First-principles data

Cd2Zn3S3Se2 (R3m) / DFT-PBEsol / softest optical mode frequency at q = 0 (negative if unstable) 28.80 cm-1
C2H6O6 (P2_1/c), under an applied pressure of 6 GPa / HSE06+D3 / softest optical mode frequency at q = 0 (negative if unstable) 68.41 cm-1